Computed values

| formula | symmetry | case | theory | remark | result |
|---|---|---|---|---|---|
| Al1 P2 Sc1 | R3̄m, No. 166 | using the ScAlAs₂ cell parameters | DFT-PBE | - | electronic DOS in a window of about ±0.2 eV centered on the Fermi energy 0.133 states/eV per atom |
| In4As3N | P-43m | - | DFT (LDA) | - | electronic DOS in a window of about ±0.2 eV centered on the Fermi energy 0.092 states/eV per atom |
| Ba2 O6 Ta1 Ti1 | P4/mmm, No. 123 | biaxial ε∥ = -1.5%, (001) plane | vdW-DF-cx | - | electronic DOS in a window of about ±0.2 eV centered on the Fermi energy 0.207 states/eV per atom; elastic strain energy 7.762 meV atom⁻¹; mean in-plane stress σ∥ (positive = tensile) -6.445 GPa |
| Mo2 Ta1 | Fmmm, No. 69 | using the WMo₂ cell parameters | DFT-PBE | - | electronic DOS in a window of about ±0.2 eV centered on the Fermi energy 0.511 states/eV per atom; average band velocity magnitude at EF 7.732 10⁵ m/s |
| Hf3 Ir1 Si4 | Pm, No. 6 | using the Ti₃IrSi₄ cell parameters | DFT-PBE | - | electronic DOS in a window of about ±0.2 eV centered on the Fermi energy 0.363 states/eV per atom |
| As1 In4 N1 Sb2 | R3m, No. 160 | - | DFT-r2SCAN | - | electronic DOS in a window of about ±0.2 eV centered on the Fermi energy 0.177 states/eV per atom |
| Ge1 Mo1 Si3 W1 | Amm2, No. 38 | -2.25% uniaxial deformation along [001] | DFT-r2SCAN | doubtful | electronic DOS in a window of about ±0.2 eV centered on the Fermi energy 0.073 states/eV per atom |
| 1T-CrS₂ | - | - | rev-vdW-DF2 | - | electronic DOS in a window of about ±0.2 eV centered on the Fermi energy 0.663 states/eV per atom; average band velocity magnitude at EF 2.687 10⁵ m/s; spin polarization P close to the Fermi level 85.73 %; highest spin moment of any atom 2.298 μB |